Calculations on Hf2TiC2N (space group No. 164) with r2SCAN yield a D(E) averaged from about 0.2 eV below to about 0.2 eV above EF of 0.171 states/eV per atom, a Hill-averaged shear modulus GH of 200.3 GPa, a VRH Young's modulus of 476.7 GPa, a c11 of 524.4 GPa, a c12 of 127.0 GPa and a c13 of 119.7 GPa.
Calculations on RhCoNiAl3 (space group No. 99) with PBEsol yield a D(E) averaged from about 0.2 eV below to about 0.2 eV above EF of 0.447 states/eV per atom, an electron spin polarization in an energy window around EF of 13.22 %, a Hill-averaged shear modulus GH of 95.26 GPa, a VRH Young's modulus of 244.8 GPa, a c11 of 274.8 GPa and a c12 of 142.3 GPa.
Calculations on tetragonal diplatinum silicide ((001) in-plane biaxial strain of +3%, no out-of-plane cell relaxation) with revPBE yield a D(E) averaged from about 0.2 eV below to about 0.2 eV above EF of 0.375 states/eV per atom, an average electron speed at the Fermi level of 7.611 10⁵ m/s, a strain energy per atom of 38.78 meV atom⁻¹ and an average in-plane normal stress (+ tensile, − compressive) of 11.96 GPa.
With LDA, we obtain for NaTiS2 (space group R-3m) a D(E) averaged from about 0.2 eV below to about 0.2 eV above EF of 0.601 states/eV per atom and an average electron speed at the Fermi level of 3.192 10⁵ m/s.
With AM05, we obtain for hcp rhenium (space group No. 194) (+1.2% biaxial strain parallel to (0001)) a D(E) averaged from about 0.2 eV below to about 0.2 eV above EF of 0.839 states/eV per atom, a Drude plasma energy ħω_p averaged over directions of 7.497 eV, a Drude ħω_p (ab-plane component) of 6.900 eV, a Drude plasma energy ħω_p along the c axis of 8.568 eV, a ⟨ρλ⟩ (orientational average) of 5.785 10⁻¹⁶ Ω m² and a ρ0λ within the basal plane of 6.710 10⁻¹⁶ Ω m².
Calculations on hexagonal nickel monotelluride with r²SCAN+rVV10 yield a D(E) averaged from about 0.2 eV below to about 0.2 eV above EF of 0.585 states/eV per atom and an average electron speed at the Fermi level of 4.972 10⁵ m/s.
Calculations on MoRu2Al (space group Fm-3m) with PBE yield a D(E) averaged from about 0.2 eV below to about 0.2 eV above EF of 0.992 states/eV per atom and an average electron speed at the Fermi level of 2.347 10⁵ m/s.
With rev-vdW-DF2, we obtain for ZrRuNb2N4 (space group P-6m2) a D(E) averaged from about 0.2 eV below to about 0.2 eV above EF of 0.467 states/eV per atom.
Calculations on TiNbMoAl5 (space group No. 123) with r2SCAN yield a D(E) averaged from about 0.2 eV below to about 0.2 eV above EF of 0.499 states/eV per atom.
With PBEsol, we obtain for TiWRuC (space group No. 186) a D(E) averaged from about 0.2 eV below to about 0.2 eV above EF of 0.642 states/eV per atom, a Hill-averaged shear modulus GH of 91.64 GPa, a VRH Young's modulus of 247.0 GPa, a c11 of 434.7 GPa, a c12 of 201.9 GPa and a c13 of 163.2 GPa.
Calculations on Tc (space group Fm-3m) with LDA yield a D(E) averaged from about 0.2 eV below to about 0.2 eV above EF of 1.073 states/eV per atom, an average electron speed at the Fermi level of 7.118 10⁵ m/s, a Hill-averaged shear modulus GH of 152.0 GPa, a VRH Young's modulus of 396.9 GPa, a c11 of 492.9 GPa and a c12 of 263.9 GPa. In experiments on Tc (hcp, P63/mmc), the shear modulus is 123 GPa (polycrystal, 298 K) and the Young's modulus is 318 GPa (polycrystal, 298 K).
With rev-vdW-DF2, we obtain for TiCd (space group No. 129) (+2% biaxial strain parallel to (001)) a D(E) averaged from about 0.2 eV below to about 0.2 eV above EF of 0.742 states/eV per atom, an average electron speed at the Fermi level of 3.100 10⁵ m/s and an average in-plane normal stress (+ tensile, − compressive) of 2.399 GPa.
With PBEsol, we obtain for ZrWC (space group No. 156) a D(E) averaged from about 0.2 eV below to about 0.2 eV above EF of 0.575 states/eV per atom, an average electron speed at the Fermi level of 2.113 10⁵ m/s, a Hill-averaged shear modulus GH of 67.78 GPa, a VRH Young's modulus of 185.2 GPa, a c11 of 397.5 GPa and a c12 of 157.1 GPa.
With LDA (VWN), we obtain for ScAg2 (space group No. 139) (in the ScCu2 lattice) a D(E) averaged from about 0.2 eV below to about 0.2 eV above EF of 0.326 states/eV per atom and an average electron speed at the Fermi level of 5.609 10⁵ m/s.
With PBE, we obtain for rhombohedral elemental antimony (space group No. 166) (-2% biaxial strain parallel to (0001)) (remark: doubtful: the k-mesh, or the interpolation on it, may be too coarse) a D(E) averaged from about 0.2 eV below to about 0.2 eV above EF of 0.144 states/eV per atom.
With PBE, we obtain for ZrMo2 (space group Fd-3m) (on the lattice of ZrZn2) a D(E) averaged from about 0.2 eV below to about 0.2 eV above EF of 0.505 states/eV per atom.
Calculations on fluorite-type AuGa2 ([001] axis strained uniaxially by +1.5%) with r2SCAN yield a D(E) averaged from about 0.2 eV below to about 0.2 eV above EF of 0.293 states/eV per atom, an average electron speed at the Fermi level of 11.50 10⁵ m/s, a Drude plasma energy ħω_p averaged over directions of 7.723 eV, a Drude ħω_p (ab-plane component) of 7.616 eV, a Drude plasma energy ħω_p along the c axis of 7.931 eV and a ⟨ρλ⟩ (orientational average) of 10.54 10⁻¹⁶ Ω m².
With LDA, we obtain for Mg2Sb (space group No. 225) a D(E) averaged from about 0.2 eV below to about 0.2 eV above EF of 0.651 states/eV per atom, an average electron speed at the Fermi level of 7.817 10⁵ m/s, a Drude plasma energy ħω_p averaged over directions of 6.519 eV and a ⟨ρλ⟩ (orientational average) of 9.227 10⁻¹⁶ Ω m².
Calculations on NbW2 (space group No. 139) with PBEsol yield a D(E) averaged from about 0.2 eV below to about 0.2 eV above EF of 0.393 states/eV per atom, an average electron speed at the Fermi level of 8.386 10⁵ m/s, a Drude plasma energy ħω_p averaged over directions of 7.144 eV, a Drude ħω_p (ab-plane component) of 7.341 eV, a Drude plasma energy ħω_p along the c axis of 6.732 eV and a ⟨ρλ⟩ (orientational average) of 9.173 10⁻¹⁶ Ω m².
With PBEsol, we obtain for NaCl-type yttrium monosulphide (+1.6% biaxial strain parallel to (001)) a D(E) averaged from about 0.2 eV below to about 0.2 eV above EF of 0.449 states/eV per atom, an average electron speed at the Fermi level of 8.753 10⁵ m/s, a Drude plasma energy ħω_p averaged over directions of 6.785 eV, a Drude ħω_p (ab-plane component) of 6.728 eV, a Drude plasma energy ħω_p along the c axis of 6.897 eV and a ⟨ρλ⟩ (orientational average) of 9.998 10⁻¹⁶ Ω m².
With r2SCAN, we obtain for TiPdSi (space group No. 129) a D(E) averaged from about 0.2 eV below to about 0.2 eV above EF of 0.666 states/eV per atom, a Drude plasma energy ħω_p averaged over directions of 5.098 eV, a Drude ħω_p (ab-plane component) of 5.878 eV, a Drude plasma energy ħω_p along the c axis of 2.976 eV, a ⟨ρλ⟩ (orientational average) of 9.756 10⁻¹⁶ Ω m² and a ρ0λ within the basal plane of 7.572 10⁻¹⁶ Ω m².
With PW91, we obtain for TaWMoAs3 (space group P3m1) a D(E) averaged from about 0.2 eV below to about 0.2 eV above EF of 0.522 states/eV per atom.
Calculations on ZrTaC2 (space group P4/mmm) with PBE yield a D(E) averaged from about 0.2 eV below to about 0.2 eV above EF of 0.286 states/eV per atom and an average electron speed at the Fermi level of 7.432 10⁵ m/s.
With WC, we obtain for Hf2ZrTiN4 (space group P4mm) a D(E) averaged from about 0.2 eV below to about 0.2 eV above EF of 0.359 states/eV per atom.